First-principles data

According to r2SCAN+rVV10, rhombohedral CsRbSn2O3 (R-3m, rhombohedral) (at 1.5 GPa) has a V/N of 23 A^3/atom.

According to SG4, trigonal RbYTe2 (P-3m1, trigonal) has a conduction-band effective mass of 0.49 mₑ.